the second intermediate in the aqueous cleavage of the Ga-O bond of GaF$_{2}$(H$_{2}$O)-OGa(OH)$_{2}$(H$_{2}$O) (a cluster model of Ga$_{2}$O$_{3}$) by HF with H$_{3}$O⁺ (3 further explicit waters, etchant at 1 mol/L, its parts already together, a path on which the metal first binds the new group; at this point: with the bond whole and a new group other than water on the metal) was studied in ωB97M-V/SMD//B3LYP-D4, where its Wiberg index of the scissile Ga–O bond to the leaving group equals 0.19, its IAO charge on the central Ga atom equals 1.41 e and its q$_{IAO}$(leaving O) equals -0.66 e.